Simulation summary

DD-r2SCAN predicts that the point defect H_{i} in w-AlN (μ_tot(q = +1) = 0 μB, μ_tot(q = 0) = 1 μB, q = +1 in a metastable atomic configuration) (remark: one charge is never the lowest (negative U); one vibration describes it poorly; such values missed their lab check) has a Huang–Rhys factor on the q = +1 potential energy surface, starting from the q = 0 structure of 17, an effective vibrational quantum ħΩ at charge +1 along the generalized coordinate Q between charge states +1 and 0 of 233 meV and an effective vibrational quantum ħΩ at charge 0 along the generalized coordinate Q between charge states +1 and 0 of 71 meV. ωB97X-D3(BJ) gives the product complex of the gas-phase protolysis Ni(CH2CHCH2)Cp + HI → Ni(CH2CHCH2)I + CpH (multiplicity: singlet) a S − ΣS(free reactants) at 298 K, 1 bar of -136.1 J/(mol K) and a sum of Hirshfeld atomic charges Σq over the fragment from reactant 1 of 0.25 e. r2SCAN on HSE06 geometries gives a vacancy of O in hexagonal La2O3 (P-3m1) (charge -1, spin 1/2, on the O site with 6 La at a mean 2.73 Å, about C3v symmetry, nucleus: O with 4 La at 2.31 to 2.40 Å, 2.37 Å from the atom with the most spin, mean of 3 alike) (remark: this charge is never the stable one; the defect's images may have set the spin's place; in a test radical the isotropic part was over 25% off the all-electron value) an a_iso(¹⁷O) of -2.88 MHz and an anisotropic ¹⁷O hyperfine coupling constant b (A∥ = a + 2b) of -3.11 MHz. r2SCAN+rVV10 gives MoCl5 adsorbed on a full inhibitor layer of bis(dimethylamino)dimethylsilane (bound by SiMe2(NMe2)2 → SiC6H17N2* + ½ H2; 1.9 per nm²), less one molecule per cell, on Ru(0001) (clean surface) (1.57 nm² surface unit cell) (remark: not checked against measurements) an energy change on adsorption of the intact molecule (negative if bound) of -6.20 eV.